Q: What does RPBE//rev-vdW-DF2 give for SiH3I(a) → SiH2I(a) + H(a) on the Si-terminated (111) face of NiSi2?
A: The ETS − E(gas-phase reactant) is 0.77 eV.

Task: estimate the LAK on r2SCAN geometries result for heavily N-doped 4H-SiC (P6_3mc) with 2.08% substitution on the Si sublattice (1.0×10²¹ cm⁻³) (periodically repeated neutral dopants, h site coordinated by 4 C, r2SCAN lattice constants of the pristine host, site symmetry 3m, no SOC) (remark: not checked against measurements; another form is close in energy, and other methods may prefer it).
Answer: N contribution to the conduction band minimum 1.8 % and conduction-band-edge spin splitting ΔEc (minority − majority) 0.014 eV

Q: What does r2SCAN+rVV10 give for a freestanding Hf0.5Zr0.5O2 membrane with (110) faces and 8 cation layers, derived from the monoclinic P21/c polymorph (Hf planes alternating with Zr planes, H2O coverage: 2 per 38 Å² cell on each face) (remark: not checked against measurements)?
A: The energy measured from the monoclinic (P21/c) bulk and a reservoir of free H2O at 0 K is 88.9 meV per cation and the bulk energy of the parent phase with respect to monoclinic P21/c bulk is 0.4 meV per cation.

Task: estimate the ωB97M-V//ωB97X-D3(BJ) result for gaseous CuCl(CNMe) (name: chloro(methyl isocyanide)copper) (remark: not checked against measurements; unsure, as CCSD(T) disagrees; the double hybrid and the other functionals disagree).
Answer: adiabatic IE 8.98 eV

Q: What does ωB97M-V//r2SCAN+rVV10 with a CCSD(T) cluster correction give for the etch step (*Si)2(*SiH)Si(OH) + HCl(g) → (*Si)2(*SiH)SiCl + H2O(g) (HCl replacing OH) on Si(100)-(2×1), with one OH and one H on each dimer, and every OH on the same side of the row (1.18 nm² cell) (remark: r2SCAN+rVV10 missed its lab check on barriers)?
A: The reaction barrier with respect to the adsorbed reactant is 0.65 eV, the ETS relative to the separated reactants is 0.23 eV and the reverse activation barrier relative to the adsorbed products is 0.89 eV.

Task: estimate the ωB97X-D3(BJ) result for gaseous AsH2⁺ (singlet, cation of: arsenic dihydride).
Answer: ZPVE 0.347 eV

Q: What does ωB97M-V//ωB97X-D3(BJ) give for the gas-phase reaction HF + Si(OCH3)(OSiH3)3 → Si(OH)(OSiH3)3 + CH3F (second reactant: a molecular model of a methoxy group; surface modeled: silica) (remark: not checked against measurements)?
A: The ΔH of reaction at 298 K is -1.2 kJ mol⁻¹, the molar Gibbs energy change on reaction at 100 °C and a pressure of 1 bar is -7.4 kJ mol⁻¹, the molar Gibbs energy change on reaction at 200 °C and a pressure of 1 bar is -9.5 kJ mol⁻¹, the molar Gibbs energy change on reaction at 300 °C and a pressure of 1 bar is -11.6 kJ mol⁻¹ and the molar Gibbs energy change on reaction at 400 °C and a pressure of 1 bar is -13.7 kJ mol⁻¹.

Q: What does r2SCAN+rVV10//rev-vdW-DF2 give for c-C(CCH2)CHCH(O)CHCH/Ru(10-11) (remark: the same calculation in rev-vdW-DF2 missed its lab check)?
A: The formation energy E_f with respect to gaseous CH4, H2O and H2 is 6.27 eV.

Task: estimate the HSE result for C on the B site in zinc-blende boron nitride (remark: this method missed its lab check).
Answer: maximum stable charge state 1 e and lowest stable defect charge state -1 e

Q: What does LAK on r2SCAN geometries give for an O atom (bonded to 1 In and 2 Ga at 1.84 to 2.12 Å) in In-Ga-O in the amorphous phase (In:Ga at. ratio 1:1) (non-defective cell, melt-quench realization 1) (remark: such values missed their lab check; a learned potential made the glass)?
A: The ¹⁷O quadrupolar coupling constant C_Q is 3.42 MHz.

Q: What does PBEsol on r2SCAN+rVV10 geometries give for a Pca2_1 HfO2 (101) slab in vacuum (8 cation layers) (polar axis along c, under +3% biaxial strain, 1 OH⁻ adsorbed on the positive surface and 1 H⁺ on the negative surface per 39 Å² cell) (remark: not checked against measurements)?
A: The surface formation energy (mean of both faces, relative to the equally strained crystal and free H2O at 0 K) is 1.2 J/m², the energy relative to the bulk monoclinic (P21/c) phase without strain and free H2O at 0 K is 490.7 meV per cation, the energy of the equally strained parent crystal relative to the unstrained bulk monoclinic (P21/c) phase is 124.1 meV per cation and the reaction energy relative to the bare film per pair of charges added to the surfaces, with uptake of H2O (negative if favorable) is -2.549 eV.

Task: estimate the ωB97M-V/SMD//B3LYP-D4 result for the aqueous cleavage of the In-O bond of In(OH)2(H2O)-OZn(OH)(H2O)2 (a cluster model of an oxide of In, Ga, Zn or Sn, such as IGZO or ITO) by HF2⁻ (3 additional explicit waters, etchant concentration 1 mol/L, via initial coordination of the entering group to the metal) (remark: this method missed its lab check; the metal has fewer neighbors than in many solids, so may react far more easily than its film; the metal may hold too few waters; ωB97M-V's barriers on metals are below measured ones; forms with a further bridge, which can be much lower, were left out).
Answer: overall free-energy barrier ΔG‡ (25 °C, largest climb from the reactants or any earlier minimum) 34.9 kJ mol⁻¹ and base-10 logarithm of the per-bond Eyring rate in s⁻¹ at 25 °C and an etchant concentration of 1 mol L⁻¹ 6.7

Task: estimate the r2SCAN-D4//ωB97X-D3(BJ) result for the electron-attachment-induced fragmentation of vapor-phase SnH2I2 into SnH2I⁻ and neutral I (remark: not checked against measurements).
Answer: thermochemical threshold at 0 K -0.03 eV

Task: estimate the B2GP-PLYP-D3(BJ)//ωB97X-D3(BJ) result for the gas-phase ion-pair formation e⁻ + ZnH(OEt) → Zn(OEt)⁺ + H⁻ + e⁻ (remark: not checked against measurements).
Answer: thermochemical threshold at 0 K 11.02 eV

Task: estimate the RPBE result for a single Rh adatom at an A-type step on Rh(111) with 50% Ge in the edge row, at every other site (remark: the same calculation in r2SCAN+rVV10 missed its lab check on barriers; the adatom is metastable, as it's lower once it enters or rearranges the surface; the added element's arrangement is assumed).
Answer: diffusion barrier for hops on the terrace above the step 0.140 eV, Ed for hopping along the lower side of the step edge 0.671 eV, downhill hopping barrier across the step, from the upper edge 0.623 eV, Schwoebel barrier for hopping over the step edge (descent saddle less terrace saddle) 0.215 eV, push-out barrier for step descent, from the upper edge 0.060 eV and ESB for descent by exchange (descent transition state relative to terrace transition state) -0.349 eV

Q: What does r2SCAN-D4//ωB97X-D3(BJ) give for the gas-phase ion-pair formation e⁻ + Mg(OH)(OEt) → Mg(OEt)⁺ + OH⁻ + e⁻ (remark: not checked against measurements)?
A: The thermochemical threshold at 0 K is 10.16 eV.

Task: estimate the B3LYP-D4/C-PCM result for the second TS of F⁻-induced Ga–N bond scission in aqueous Ga(OH)2(H2O)-NHGa(OH)2(H2O) (a molecular model of GaN) (3 further explicit waters, etchant at 1 mol/L, a path on which the metal first binds the new group; at this point: Ga-N breaks).
Answer: Ga–N distance to the leaving group 3.015 Å and imaginary frequency (absolute value) 101 cm^-1

Task: estimate the harmonic transition-state theory on optB88-vdW//rev-vdW-DF2 result for H transfer to the surface (Si2H6* → SiH3SiH2* + H*) on the Si-terminated C54-TiSi2(111) slab with a preadsorbed Si adlayer of 8.8 atoms nm⁻² (cell cross-section 1.36 nm^2) (remark: the same calculation in rev-vdW-DF2 missed its lab check on clean surfaces' barriers).
Answer: log10 of the rate constant of the forward reaction in s⁻¹ at 200 °C 3.1, log10 of the rate constant of the forward reaction in s⁻¹ at 300 °C 4.6, log10 of the rate constant of the forward reaction in s⁻¹ at 400 °C 5.7, log₁₀(k_−1/s⁻¹), reverse step, per site with θ = 1 for each reacting adsorbate, T = 300 °C 0.4 and base-10 logarithm of the reactive sticking coefficient at 300 °C -6.9

Task: estimate the PBE0-D3(BJ)/SMD//B3LYP-D4 result for the aqueous cleavage of the Sn-O bond of Sn(OH)3-OSn(OH)2CH3 (a cluster model of a tin-oxo resist) by F⁻ (3 additional explicit waters, etchant concentration 1 mol/L, via initial coordination of the entering group to the metal) (remark: this method missed its lab check; includes the metal's uptake of water; the metal may hold too few waters; forms with a further bridge, which can be much lower, were left out).
Answer: ΔG of the reactant complex vs. separated reactants (25 °C) -12.3 kJ mol⁻¹, ΔG‡(TS1) vs. separated reactants (Sn–F formation + H transfer, 25 °C) 1.1 kJ mol⁻¹, intermediate free energy referenced to the free reactants (bond not yet broken, entering group other than water bonded to the metal, 25 °C) -51.2 kJ mol⁻¹, G(TS2) − G(separated reactants) for the Sn–O bond-breaking step at 25 °C -12.8 kJ mol⁻¹ and product-complex free energy at 25 °C, referenced to the free reactants -27.7 kJ mol⁻¹

Task: estimate the ωB97M-V//ωB97X-D3(BJ) result for the gas-phase dissociative electron attachment e⁻ + Cu(nacnac)(NH3) → Cu(NH3) + nacnac⁻ (nacnac: N,N'-dimethyl-2,4-pentanediiminato) (remark: not checked against measurements).
Answer: thermochemical threshold at 0 K 2.02 eV

Q: What does ωB97X-D3(BJ) give for gaseous SnMe2(CF3)⁻ (singlet, anion of: dimethyl(trifluoromethyl)tin)?
A: The q_Hirshfeld(Sn) is -0.02 e, the Hirshfeld charge q(CH3) of each methyl ligand is -0.28 e and the net Hirshfeld charge on the CF3 ligand is -0.41 e.

Q: What does r2SCAN-D4//ωB97X-D3(BJ) give for the gas-phase reaction of CpNi(η³-C3H5) with Si2H6 to give CpNiH and CH2CHCH2SiH2SiH3 (remark: not checked against measurements; the saddle lies below the separated products)?
A: The activation enthalpy at 298 K relative to the separated reactants on the triplet surface is 107.8 kJ mol⁻¹.

Task: estimate the r2SCAN-D4//ωB97X-D3(BJ) result for gaseous Ru(OMe)3⁺ (triplet, cation of: trimethoxoruthenium) (remark: the singlet is spin-contaminated, so the true gap may differ much).
Answer: Eel(S = 0) − Eel(S = 1) 0.21 eV

Q: What does GGA-PBEsol give for Pt_4 on NH-terminated TiN(111), NH filling every site of the next N layer (unreacted with the surface) (remark: the same calculation in r2SCAN+rVV10 missed its lab check; rests on an intact structure that is metastable against reacting with the surface; an idealized termination)?
A: The energy of the heaped or upright form less the flat-lying form is -1.80 eV.

Q: What does RPBE give for a single Ca adatom on the Ca-terminated (100) surface of C15-Al2Ca (ideal bulk truncation, energetically most favorable termination) (remark: the same calculation in r2SCAN missed its lab check on pure metals' adatoms; this ideal face wouldn't be stable in equilibrium)?
A: The migration energy barrier ΔEm for the slower of two perpendicular axes in the surface plane is 0.57 eV, the activation energy of diffusion, formation plus migration (along the slower of two perpendicular surface axes, stoichiometric crystal at 300 °C) is 1.15 eV, the barrier height for defect migration along the faster of two perpendicular surface axes is 0.51 eV and the activation energy of diffusion, formation plus migration (along the faster of two perpendicular surface axes, stoichiometric crystal at 300 °C) is 1.09 eV.

Q: What does transition-state theory with Eckart tunneling on r2SCAN-D4//ωB97X-D3(BJ) give for the gas-phase reaction Mo(CO)5 + C6H5OH → MoH(OC6H5)(CO)5 (second reactant: a molecular model of a phenolic hydroxyl; surface modeled: an oxidised carbon mask, or a resist) (remark: not checked against measurements)?
A: The decadic logarithm of the reaction rate constant in cm³ per molecule per second at 100 °C in the high-pressure limit is -25.4, the decadic logarithm of the reaction rate constant in cm³ per molecule per second at 200 °C in the high-pressure limit is -23.3, the decadic logarithm of the reaction rate constant in cm³ per molecule per second at 300 °C in the high-pressure limit is -21.9 and the decadic logarithm of the reaction rate constant in cm³ per molecule per second at 400 °C in the high-pressure limit is -20.8.

Q: What does RPBE//r2SCAN+rVV10 give for the reaction In (adatom) + Ga (top layer) → In (top layer) + Ga (adatom) (an adatom's exchange into the top layer) on clean GaN(10-10) (1.32 nm² cell) (remark: not checked against measurements)?
A: The ΔrE is 0.91 eV.

Q: What does r²SCAN give for a Zn atom (bonded to 4 O; 3.13 Å from the defect) at interstitial H (charge +1; as a hydroxyl; nearest metals Zn at 2.3 Å, Zn at 2.5 Å, In at 2.5 Å, In at 2.7 Å and In at 2.9 Å) in a-In–Ga–Zn–O with cation ratio In:Ga:Zn = 5:1:6 (remark: not checked against measurements; a learned potential made the glass; without the cell's charged background, about 0.2 eV higher per unit of positive charge; with the core hole its sign may differ)?
A: The Zn 1s binding energy shift in the initial-state approximation, relative to the Zn mean in the pristine film is 0.20 eV and the initial-state ΔBE(Zn 1s) vs. the same atom without the defect is 0.11 eV.

Task: estimate the ωB97M-V/SMD//B3LYP-D4 with 12 explicit outer waters result for the anation of [VF2(H2O)4]⁺ by F⁻ to yield [VF3(H2O)3] and H2O in aqueous medium (remark: this method missed its lab check; the method's mean absolute error on like measurements is 1.8 log units).
Answer: log10 of the association constant at 25 °C 0.9 and ΔG°_rxn(25 °C) -5.2 kJ mol⁻¹

Q: What does HISS give for a dangling bond of N3≡Si• type near the Si3N4 interface with both polar faces of Al0.25Ga0.75N (1.0 Å into the amorphous Si3N4 from interface 2, the N face, (000-1), of Al0.25Ga0.75N against Si3N4, total charge 0, reaction: Si-H → bare Si + H on a nearby anion) (remark: one path at one site in one model; a route with other bond changes is lower; not checked against measurements)?
A: The forward activation energy is 3.14 eV and the activation energy for the reverse reaction, Ea,r is 1.39 eV.

Q: What does scalar-relativistic r2SCAN give for a pair of neutral Co and Rh atoms in vacuum (lowest-lying electronic state obtained)?
A: The energy of the second-lowest electron configuration found relative to the lowest at r = 1.4 Å is 0.76 eV, the energy of the second-lowest electron configuration found relative to the lowest at r = 1.5 Å is 0.32 eV, the energy of the second-lowest electron configuration found relative to the lowest at r = 1.6 Å is 0.20 eV and the energy of the second-lowest electron configuration found relative to the lowest at r = 1.8 Å is 0.69 eV.

Q: What does GGA-PBEsol give for the a fault with a vector of about [0.32 -0.5 0.18], which began as the Al-rich antiphase boundary on (1 0 1) with displacement vector 1/2[1 -1 0] in L12 Al3Sc (remark: not checked against measurements; it slid to another displacement vector as it relaxed)?
A: The anti-phase boundary energy with μ_Al set to that of elemental aluminum is 0.425 J/m².